amorphous InGaZnO4 with 0.9 oxygen atoms per nm² of its clean surface exchanged for bromine at 2 Br per O, reaction O(surface) + Br2(g) → 2 Br(surface) + 1/2 O2(g), 1.16 nm² slab cell by r2SCAN+rVV10 (remark: not checked against measurements; one patch of a glass that a learned potential made) → mean energy of reaction for building up this coverage from zero -2.01 eV
bare Ru(0001) following fluorine adsorption, 11.9 × 10¹⁴ cm⁻² F added, reaction F(g) → F(surface), 0.76 nm² slab cell by rev-vdW-DF2//r2SCAN+rVV10 (remark: r2SCAN+rVV10 missed its lab check) → mean energy of reaction for building up this coverage from zero -4.10 eV
initially bare amorphous Al2O3, after replacing 5.4 O per nm² by 2 Cl each, reaction O(surface) + 2 HCl(g) → 2 Cl(surface) + H2O(g), 1.11 nm² cell by (RPA+rSE)@PBEsol//r2SCAN+rVV10 (remark: not checked against measurements; a rebuilt layer, which a real surface needn't reach; one patch of a glass that a learned potential made) → mean energy of reaction for building up this coverage from zero -0.67 eV
originally bare AlN(10-10) in which 3.2 N per nm² were replaced by 3 Br apiece, reaction N(surface) + 3/2 Br2(g) → 3 Br(surface) + 1/2 N2(g), 0.93 nm² slab cell by RPBE//r2SCAN+rVV10 (remark: not checked against measurements; a rebuilt layer, which a real surface needn't reach) → mean energy of reaction for building up this coverage from zero -3.24 eV